Simulation summary

Mg2HfPd9 in P4/mmm, neutral Pd vacancy (site 2 of 4), 48-atom cell by PBEsol → electronic density of states near the Fermi level (within about 0.4 eV) 0.762 states/eV per atom